DFT results

pristine Pt(111), reaction SiMe3(NMe2) → C5H14NSi* + H* (by C-H scission; SiMe3(NMe2) = (dimethylamino)trimethylsilane), 1.07 nm² cell
functional: rev-vdW-DF2//r²SCAN+rVV10
remark: r2SCAN+rVV10 missed its lab check on barriers; its electronic state is in doubt
surface reaction barrier starting from the adsorbed state: 0.61 eV
transition-state energy relative to the separated reactants: -0.59 eV

clean GaN(0001)-2×2 with Ga adatoms, reaction NH3(g) → NH2* + H* (dissociative adsorption; NH2 goes to the Ga rest atom and H to the Ga adatom) at an adatom and the nearest rest atom (bare Ga and bare Ga), 1.05 nm² cell
functional: rev-vdW-DF2//r²SCAN+rVV10
remark: r2SCAN+rVV10 missed its lab check on barriers
barrier height referenced to the adsorbed state: 1.16 eV
transition-state energy relative to the separated reactants: -0.44 eV
activation energy for the back reaction: 0.69 eV

dimer-reconstructed Si(100)-(2×1) surface with each dimer atom capped by one H, etch step (*Si)2Si(OH)2 + HF(g) → (*Si)SiF(OH)2 + *SiH (HF breaking the Si-Si back bond; once the site has reacted with 1 H2O), 1.18 nm² cell
functional: r²SCAN+rVV10
remark: this method missed its lab check on barriers
E(TS) − E(adsorbed state): 1.47 eV
transition-state energy relative to the separated reactants: 1.01 eV
energy barrier for the back reaction: 2.33 eV

amorphous TiO2 with 4.1 OH per nm², reaction Ru(cymene)(chd) → Ru(cymene)* + chd (Ru(cymene)(chd) = (1,3-cyclohexadiene)(p-cymene)ruthenium), 1.46 nm² cell
functional: HSE06-D3(BJ)//r²SCAN+rVV10
remark: r2SCAN+rVV10 missed its lab check on barriers; a higher saddle may lie on the way; a lower path may exist; a spin crossing wasn't calculated; one patch of a glass that a learned potential made; the saddle covers only part of the step
surface reaction barrier starting from the adsorbed state: 1.49 eV
transition-state energy relative to the separated reactants: -0.07 eV

W(110) with its terrace covered by 3.5 F per nm², etch step *WOF + *F → WOF2(g) (the W is an adatom, and takes F from the terrace), 1.13 nm² cell
functional: rev-vdW-DF2//r²SCAN+rVV10
remark: not checked against measurements
energy barrier: 0.65 eV
E_a,rev (from the adsorbed products): 0.14 eV

a-Ta₂O₅ with an OH site density of 4.7 sites/nm², reaction O-H* + Mo(C6H6)2 → O-Mo(C6H6)(C6H6·H)*, 1.27 nm² cell
functional: r²SCAN+rVV10
remark: this method missed its lab check on barriers; a lower path may exist; one patch of a glass that a learned potential made; the slab has a lower form
surface reaction barrier starting from the adsorbed state: 1.13 eV

pristine TiN(100), reaction [CH3O]* + Ru(dmbd)(CO)3 → [CH3O]Ru(dmbd)(CO)2* + CO (Ru(dmbd)(CO)3 = tricarbonyl(2,3-dimethylbutadiene)ruthenium) at a full inhibitor layer of trimethoxy(propyl)silane (bound by Si(nPr)(OMe)3 → SiC5H13O2* + CH3O*; 1.7 per nm²), 1.78 nm² cell
functional: optB88-vdW//r²SCAN+rVV10
remark: not checked against measurements; its electronic state is in doubt
surface reaction barrier starting from the adsorbed state: 2.44 eV

clean Si(001)-2×1, with its top three layers of Ge, reaction SiHCl3(g) → SiHCl2* + Cl* (dissociative adsorption; the two halves go to the two atoms of one dimer) at whichever two nearby dimer atoms give the lowest path (bare Ge and bare Ge), 2.36 nm² cell
functional: RPBE//r²SCAN+rVV10
remark: r2SCAN+rVV10 missed its lab check on barriers
barrier height referenced to the adsorbed state: 0.60 eV
transition-state energy relative to the separated reactants: 0.78 eV
activation energy for the back reaction: 1.36 eV
energetic span of the reaction path (largest rise from any state to a later one): 0.78 eV

Cu₂O(100) with 5.6 bridging OH/nm² (model of native copper oxide), reaction C6H6N* + H* → aniline at a full inhibitor layer of aniline (bound by aniline + OH* → C6H6N* + H2O; 4.2 per nm²), 1.43 nm² cell
functional: r²SCAN+rVV10
remark: this method missed its lab check on layers' densities and losses; a higher saddle may lie on the way
reaction barrier: 1.44 eV

amorphous Si₃N₄ with 4.3 NH₂ and 4.3 NH per 100 Å² of surface, reaction N-H* + HfCpCl3 → N-HfCl3* + CpH (HfCpCl3 = trichloro(cyclopentadienyl)hafnium), 1.16 nm² cell
functional: rev-vdW-DF2//r²SCAN+rVV10
remark: r2SCAN+rVV10 missed its lab check on barriers; its edge-sharing tetrahedra may be unusually reactive; one patch of a glass that a learned potential made; the slab has a lower form
surface reaction barrier starting from the adsorbed state: 1.66 eV
transition-state energy relative to the separated reactants: 0.38 eV

crystalline SiO₂ in the α-cristobalite form, (101) face, with 4.9 F atoms/nm², ligand transfer F* + SiCl3(CH3) → Cl* + SiFCl2(CH3), which hands Cl to a top Si atom (originally bonded to 3 O and 1 F), 1.63 nm² cell
functional: ωB97M-V//r²SCAN+rVV10 with a CCSD(T) cluster correction
remark: r2SCAN+rVV10 missed its lab check on barriers
E(TS) − E(adsorbed state): 2.25 eV
transition-state energy relative to the separated reactants: 1.86 eV
E_a,rev (from the adsorbed products): 2.12 eV
overall activation barrier including product desorption (maximum energy increase from any state to a subsequent one): 2.25 eV

Ge(100)-(2×1), with one Cl on each dimer atom, etch step (*Ge)2GeCl2 + Cl(g) → (*Ge)GeCl3 + *Ge• (Cl• breaking the Ge-Ge back bond; once the site has reacted with 1 Cl2), 1.28 nm² cell
functional: HSE06-D3(BJ)//r²SCAN+rVV10 with a ωB97M-V cluster correction
remark: r2SCAN+rVV10 missed its lab check on barriers; includes the strain of a crowded layer; semilocal DFT tends to lower or remove radicals' barriers; the path was followed in a higher electronic state
E(TS) − E(adsorbed state): 0.22 eV
energy barrier for the back reaction: 2.24 eV

bare C54-TiSi₂(001) slab, reaction MoO2Br2 → MoO2* + Br* + Br* (in which further bonds part too), 1.57 nm² cell
functional: optB88-vdW//r²SCAN+rVV10
remark: r2SCAN+rVV10 missed its lab check on barriers; a lower path may exist; includes a rearrangement of the surface; its electronic state is in doubt; other bonds change too; the slab has a lower form
surface reaction barrier starting from the adsorbed state: 0.13 eV

MgSiO₃ in non-crystalline form, reaction Si-O + H2O → Si-OH + H-O of one molecule with one Si-O bond, at one 1.61 Å bond picked as typical, with the attacked Si bonded to 4 O, and the leaving O to 1 Si and 3 Mg at angles of 82°, 99° and 113° to the bond
functional: r²SCAN+rVV10
remark: barely checked against measurements; a learned potential made the glass; other bonds change too; probably about 0.2 eV too low, to judge by coupled cluster on molecules; the search is unsure in glasses with a metal; includes the molecule's move from another atom, where it may react more easily; the attacked bond doesn't fully break
activation energy relative to the molecule's lowest-energy state next to the bond: 1.39 eV

a-Al₂O₃ with an OH site density of 7.2 sites/nm², reaction O-H* + SiMe2(tBu)(NMe2) → O-SiMe2(tBu)* + HNMe2 (SiMe2(tBu)(NMe2) = (tert-butyl)(dimethylamino)dimethylsilane), 1.11 nm² cell
functional: rev-vdW-DF2//r²SCAN+rVV10
remark: r2SCAN+rVV10 missed its lab check on barriers; one patch of a glass that a learned potential made; the saddle may be that of another motion; the slab has a lower form
surface reaction barrier starting from the adsorbed state: 1.21 eV
transition-state energy relative to the separated reactants: 0.22 eV

amorphous Si₂N₂O terminated with 1.7 NH₂, 3.4 OH and 3.4 NH groups per nm², etch step (*NH)2(*O)Si(OH) + HF(g) → (*NH)2SiF(OH) + *OH (HF breaking the Si-O back bond, with a neighbouring group of the surface as the proton's relay), at the Si that starts bonded to O at 1.62, O at 1.66, N at 1.70 and N at 1.73 Å, whose 1.66 Å bond breaks, 1.18 nm² cell
functional: RPBE//r²SCAN+rVV10
remark: r2SCAN+rVV10 missed its lab check on barriers; a higher saddle may lie on the way; its edge-sharing tetrahedra may be unusually reactive; one patch of a glass that a learned potential made; one site of one small amorphous model; the saddle covers only a later part of the step; the surface is metastable, as it has a lower form
E_act (adsorbed reactants → TS): 2.27 eV
transition-state energy relative to the separated reactants: 2.03 eV